First-principles data

We ran HSE06 on SnCdO2(110) surface in P21/m (slab thickness = 8.3 Å) and found that its calculated smallest direct gap is 2.130 eV.